{"compound": "cubic PbTiO3", "space_group": "No. 221", "method": "DFT-PBEsol", "remark": "doubtful", "electron effective mass m* [m0]": 0.65}
{"compound": "Os4GeSi3", "space_group": "No. 146", "system": "+3% biaxial strain in the (11-20) plane, other dimensions held", "method": "mBJ", "remark": "doubtful", "electron effective mass m* [m0]": 1.50}
{"compound": "K2TaNbO6 (potassium tantalum niobium oxide)", "space_group": "No. 6", "system": "+1.5% uniaxial strain along [001]", "method": "DFT-PBEsol", "computed band-gap energy [eV]": 1.85, "experiment": "unstrained KTa0.5Nb0.5O3 (alloy): band gap 3.6 eV"}
{"compound": "Pd2GeSi", "space_group": "No. 26", "system": "+2% uniaxial strain along [001], other dimensions held", "method": "DFT-PBEsol", "computed band-gap energy [eV]": 0.00}
{"compound": "Ag3In intermetallic", "space_group": "No. 164", "method": "DFT-PBEsol", "lattice parameter a [angstrom]": 3.011, "unit cell dimension c [angstrom]": 9.263, "D_calc [g/cm3]": 10.01, "avg. NN distance rNN [angstrom]": 2.866}
{"compound": "AgInSb2 (silver indium antimonide)", "space_group": "No. 12", "method": "PET-OMAD-S (machine-learned potential)", "formation enthalpy [eV atom⁻¹]": 0.12}
{"compound": "SnSiO4", "space_group": "P21", "method": "revPBE", "computed band-gap energy [eV]": 2.89}
{"compound": "cubic AlN", "space_group": "No. 216", "system": "-2% biaxial strain in the (111) plane", "method": "GLLB-SC", "electron effective mass m* [m0]": 0.41}